Simulation summary

formula & space group & functional & result \\
\hline
La2 Na3 Sc1 Se6 & C2/m & r2SCAN+rVV10 shifted to the HSE06 gap & refractive index at long wavelengths 2.39; electronic permittivity 5.73; refractive index at 589 nm 2.58; birefringence at long wavelengths 0.144; birefringence at 589 nm 0.195; Abbe number 9.0 \\
Li3Sm3ZrSe8 & R-3m & r2SCAN+rVV10 shifted to the HSE06 gap & refractive index at long wavelengths 2.62; electronic permittivity 6.84; refractive index at 589 nm 2.94; birefringence at long wavelengths 0.174; birefringence at 589 nm 0.296; onset of direct absorption at 1 per μm 2.28 eV \\
Br1 Np1 O2 & P2$_{1}$/m & r2SCAN+rVV10 shifted to the HSE06 gap & refractive index at long wavelengths 2.29; electronic permittivity 5.24; refractive index at 589 nm 2.48; birefringence at long wavelengths 0.158; birefringence at 589 nm 0.243; onset of direct absorption at 1 per μm 2.55 eV \\
Ge4 Se3 Te1 & Pmn2$_{1}$ & r2SCAN+rVV10 shifted to the HSE06 gap & refractive index at long wavelengths 5.32; electronic permittivity 28.3; refractive index at 589 nm 5.05; birefringence at long wavelengths 0.995; birefringence at 589 nm 1.102; onset of direct absorption at 1 per μm 0.99 eV \\
Ca2CeThN4 & P2/m & r2SCAN shifted to the HSE06 gap & refractive index at long wavelengths 2.66; electronic permittivity 7.07; refractive index at 589 nm 3.10; birefringence at long wavelengths 0.227; birefringence at 589 nm 0.428; onset of direct absorption at 1 per μm 2.21 eV \\
Be2CoCl6 & C2/c & r2SCAN+U shifted to the HSE06 gap & refractive index at long wavelengths 1.69; electronic permittivity 2.86; refractive index at 589 nm 1.71; birefringence at long wavelengths 0.009; birefringence at 589 nm 0.010; Abbe number 45 \\
Rb2HCl & R-3m & r2SCAN+rVV10 shifted to the HSE06 gap & refractive index at long wavelengths 1.57; electronic permittivity 2.47; refractive index at 589 nm 1.60; birefringence at long wavelengths 0.003; birefringence at 589 nm 0.002; Abbe number 29 \\
Cs3 Ho3 Np1 S8 & R-3m & r2SCAN+rVV10 shifted to the HSE06 gap & refractive index at long wavelengths 2.10; electronic permittivity 4.42; refractive index at 589 nm 2.19; birefringence at long wavelengths 0.105; birefringence at 589 nm 0.135; Abbe number 16 \\
Ag3 As2 K3 & R-3m & r2SCAN+rVV10 shifted to the HSE06 gap & refractive index at long wavelengths 2.82; electronic permittivity 7.93; refractive index at 589 nm 3.53; birefringence at long wavelengths 0.098; birefringence at 589 nm 0.411; onset of direct absorption at 1 per μm 1.65 eV \\
As1 Cl1 Se2 Sr4 & I4/mmm & r2SCAN+rVV10 shifted to the HSE06 gap & refractive index at long wavelengths 2.28; electronic permittivity 5.22; refractive index at 589 nm 2.59; birefringence at long wavelengths 0.041; birefringence at 589 nm 0.101; onset of direct absorption at 1 per μm 1.96 eV \\
C3H6K2N10O4 & P-1 & r2SCAN+rVV10 shifted to the HSE06 gap & refractive index at long wavelengths 1.73; electronic permittivity 3.01; refractive index at 589 nm 1.78; birefringence at long wavelengths 0.453; birefringence at 589 nm 0.504; Abbe number 23 \\
N1 Ra1 & C2/m & r2SCAN+rVV10 shifted to the HSE06 gap & refractive index at long wavelengths 2.96; electronic permittivity 8.75; refractive index at 589 nm 3.04; birefringence at long wavelengths 0.324; birefringence at 589 nm 0.723; onset of direct absorption at 1 per μm 1.15 eV \\